Q: What does HSE06 give for a (11-20)-cut slab of TlCdInBr6 (thallium cadmium indium bromide) (around 10 Å in thickness)?
A: The calculated min. direct gap is 3.813 eV.

Q: What does DD-r2SCANH+SOC give for a neutral vacancy on the O sublattice (V_O) (site 3 of 4) in SnZrGe2O7 in C2, monoclinic (simulation box of 33 atoms)?
A: The calculated largest E_g near the Fermi energy is 4.489 eV and the calculated occupied-unoccupied gap is 4.489 eV.